## a-InGaZnO<sub>4</sub> cooled at a rate of 3 × 10¹² K/s, Zn atom (bonded to 4 O at 1.86 to 2.10 Å), pristine, quenched model 8
LAK on r2SCAN geometries results
remark: such values missed their lab check; a learned potential made the glass
nuclear quadrupole coupling constant C_Q of ⁶⁷Zn: -30.8 MHz